According to MS2, Mn3Sn [#139] has a magnetic moment per atom of 0.3 μB/atom.
According to PBE+D3(BJ), I6TiV [#162] has a magnetic moment per atom of 0.3 μB/atom.
At the PBE+U level, O4VZn2 [#74] shows a magnetic moment per atom of 0.0 μB/atom.
At the GGA-PBE level, O4VW [#10] (+1.5% strain along the [001] axis, no transverse cell relaxation) shows a magnetic moment per atom of 0.0 μB/atom.
According to PBE+D3(BJ), VTaSe4 [P-6m2] (+1.6% biaxial strain in the (0001) plane, other dimensions held) has a magnetic moment per atom of 0.2 μB/atom.
At the r²SCAN level, Ge6Mn3V3Y [#183] (at the lattice parameters of YMn3Nb3Ge6) shows a magnetic moment per atom of 0.9 μB/atom.
According to mBJ, KCrSSe [R3m] has a magnetic moment per atom of 0.8 μB/atom.
According to GGA-PBE, LaO6TiY2 [#156] (at the lattice parameters of LaLuY2O6) has a magnetic moment per atom of 0.1 μB/atom.
At the GGA-PBE level, BFe7Ga5Si2 [#51] shows a magnetic moment per atom of 0.0 μB/atom.
According to GGA-PBEsol, Co2NiPt [#47] has a magnetic moment per atom of 1.1 μB/atom.
According to GGA-PBE, CaMn2Sb2 [#164] (under 6 GPa pressure) has a magnetic moment per atom of 0.0 μB/atom.
At the LDA level, MnNi6Pd [#123] shows a magnetic moment per atom of 0.8 μB/atom.
At the LDA (VWN) level, RhCo2Ni [P3m1] shows a magnetic moment per atom of 1.1 μB/atom.
At the r²SCAN level, NiPd [#221] shows a magnetic moment per atom of 0.6 μB/atom.
According to SCAN, Fe3GeOS4 [#187] (at the lattice parameters of V3GeS4O) has a magnetic moment per atom of 1.3 μB/atom.
At the PW91 level, rock-salt CrN [Fm-3m] (remark: not the ground state) shows a magnetic moment per atom of 1.1 μB/atom.